* tungsten diselenide, Se recoil, 2H, PKA with 3 W neighbours, 150 atoms, T = 0 K, r2SCAN+rVV10 lattice, direction [-1 0.04 0.96 0.42], 4° from the closest bond vector, passing 0.2 Å from the W atom 2.5 Å ahead, one run with E_PKA = 35.7 eV: DFT-r2SCAN (remark: not checked against measurements) stored defect energy after relaxation 9.05 eV
* aluminum fluoride, F recoil, 176-atom α-AlF3 supercell at 0 K, 2-fold Al-coordinated recoil atom, direction ≈ [11-20] + 3°, 39° to the nearest bond, b = 0.2 Å for the F atom 4.8 Å ahead: r²SCAN molecular dynamics (remark: not checked against measurements) stored energy E_stored of the relaxed displacement damage from a primary knock-on atom of 22.6 eV 5.53 eV, stored energy E_stored of the relaxed displacement damage from a primary knock-on atom of 24.8 eV 5.54 eV